First-principles data

According to LAK on r2SCAN geometries, an O atom (bonded to 2 In and 1 Zn; 2.90 Å from the defect) at an O vacancy holding one H (charge +1; as H on metal; the missing O was bonded to 2 In, 1 Ga and 1 Zn; nearest metals Zn at 2.1 Å, Ga at 2.2 Å, In at 2.6 Å, In at 2.7 Å and Ga at 3.3 Å) in low-density a-InGaZnO4 model with ρ = 4.75 g·cm⁻³ (remark: such values missed their lab check; a learned potential made the glass; the sign means little, as η is near 1) has a C_Q(¹⁷O) of 4.97 MHz.